1. Ti15Te10Br2 (Cm), short dopant–dopant distance: HSE06 hybrid DFT DOS near E_F (about ±0.4 eV) 0.541 states/eV per atom
2. ordered CdSe0.25Te0.75 (P-4m2), neutral Se vacancy defect, 32 atoms per supercell: HSE06 hybrid DFT calculated widest band gap in the vicinity of the Fermi level 1.704 eV, calculated energy separation between the highest filled and lowest empty states 1.704 eV
3. Zr2Al3 (P4/m), (110) slab, 4.7 Å thick film: DFT (PBEsol) workfunction 3.69 eV
4. Sn3Ge2Si (Pmm2), Al substitutional on Si (site 1 of 2), 1/4 substitution: r2SCAN meta-GGA energy of substitution -0.21 eV